monoclinic CrP5O15 (P21/m) by r2SCAN+U+rVV10 shifted to the HSE06 gap → static refractive index n(0) 1.92, RI at 589 nm 1.21
vacancy-ordered double perovskite RhCs2Cl6 by r2SCAN+rVV10 shifted to the HSE06 gap → static refractive index n(0) 2.11, electronic dielectric constant 4.43, RI at 589 nm 1.88, photon energy at which the direct absorption coefficient reaches 1 μm⁻¹ 1.59 eV, calculated E_onset − E_g 0.14 eV, photon energy at which the direct absorption coefficient reaches 10 μm⁻¹ 1.62 eV
monoclinic V2NaK3Cl9 (C2/m) by r2SCAN+U+rVV10 shifted to the HSE06 gap → static refractive index n(0) 2.46, electronic dielectric constant 6.90, RI at 589 nm 1.73, Δn(λ → ∞) 1.964, birefringence at 589 nm 0.275, photon energy at which the direct absorption coefficient reaches 1 μm⁻¹ 0.54 eV
triclinic Ag2RbTeCl8 (P-1) by r2SCAN+rVV10 shifted to the HSE06 gap → static refractive index n(0) 5.48
orthorhombic NiRb2Br2Cl2 (Cmmm) by r2SCAN+U+rVV10 shifted to the HSE06 gap → static refractive index n(0) 1.67, electronic dielectric constant 2.78, RI at 589 nm 1.70, Δn(λ → ∞) 0.140, birefringence at 589 nm 0.176, Abbe no. 23
orthorhombic CrBr2F2 (Cmmm) by r2SCAN+U+rVV10 shifted to the HSE06 gap → static refractive index n(0) 4.08, RI at 589 nm 1.47
orthorhombic Fe3Ba4O10 (Cmce) by r2SCAN+U shifted to the HSE06 gap → static refractive index n(0) 2.95, electronic dielectric constant 8.80, RI at 589 nm 2.25, Δn(λ → ∞) 0.585, birefringence at 589 nm 1.898, photon energy at which the direct absorption coefficient reaches 1 μm⁻¹ 1.02 eV
monoclinic VFeNaS3 (P21/m) by r2SCAN shifted to the HSE06 gap → static refractive index n(0) 2.71, electronic dielectric constant 7.43, RI at 589 nm 3.32, Δn(λ → ∞) 0.728, birefringence at 589 nm 1.680, photon energy at which the direct absorption coefficient reaches 1 μm⁻¹ 1.70 eV